## InRu$_3$Zr$_2$ (space group #123)
DFT (r2SCAN) results
formation energy: -0.56 eV/atom

## NaHgInBr6 (space group P312)
DFT (PBEsol) results
formation energy: -0.99 eV/atom